| Crystal | Space group | Case | Theory | Remark | Result |
|---|---|---|---|---|---|
| PtFrF6 | R-3m, #166 | - | PBEsol | - | lowest zone-center optical phonon frequency (negative if imaginary) 39.26 cm⁻¹ |
| Zr3ScN | Pm-3m, #221 | - | r²SCAN | - | lowest zone-center optical phonon frequency (negative if imaginary) 131.2 cm⁻¹ |
| YAgOS | R-3m | - | DSH+SOC | - | calculated band gap 2.6 eV |
| Mo2IrSi3 | P4/mmm | +2% biaxial strain in the (110) plane | LDA (VWN) | - | electronic DOS in a window of about ±0.2 eV centered on the Fermi energy 0.649 states/eV per atom |
| PbSn2Ge3Te6 | P1, #1 | - | PBEsol | - | calculated band gap 0.3 eV |
| Ni3Mo4 | P6/mmm, #191 | - | r²SCAN | - | formation energy from the elements 0.0 eV atom⁻¹ |
| Mg3HgS4 | P-43m | -0.75% uniaxial strain along [001] | r²SCAN | - | ΔE vs. the undeformed cell 0.129 meV per atom; σ (uniaxial, tension positive) -0.223 GPa |
| ordered Sc0.6In0.2Ga0.2N | Imm2, #44 | - | TASK | doubtful | harmonic mean of the directional hole effective masses 0.477 m_0 |
| Cu2AlNi | I-4m2, #119 | - | PBEsol | - | electronic DOS in a window of about ±0.2 eV centered on the Fermi energy 0.428 states/eV per atom; mean magnitude of the group velocity on the Fermi surface 6.538 10⁵ m/s; modulus of rigidity (Hill average) 60.93 GPa; polycrystalline Young's modulus (Hill) 163.3 GPa; elastic stiffness constant C11 211.0 GPa; elastic stiffness constant C12 140.3 GPa |
| Pt2Mo | Immm, #71 | (100) in-plane biaxial strain of -1.6% | MEAM (force field) | without LO-TO splitting | highest optical phonon frequency at Γ 245 cm⁻¹ |
| ordered Si0.5Sn0.5 | R-3m, #166 | -0.5% strain applied along the [0001] axis | PBEsol | - | cell volume per atom 27 Å3/atom |
| TiBaO3 | R-3, #148 | - | r²SCAN | - | lowest zone-center optical phonon frequency (negative if imaginary) 110.1 cm⁻¹ |
| Ca4Po3Te | Pm-3m | +3.6% biaxial strain in the (001) plane | PBEsol | without LO-TO splitting | highest optical phonon frequency at Γ 173 cm⁻¹ |
| GeGa4STe6 | P-3m1 | - | r2SCAN+rVV10 | - | formation energy from the elements -0.2 eV atom⁻¹ |
| AlZnAsS | R3m, #160 | - | r²SCAN | - | formation energy from the elements -0.8 eV atom⁻¹ |
| V2Al | Cmcm | - | HISS | without LO-TO splitting | highest optical phonon frequency at Γ 396 cm⁻¹ |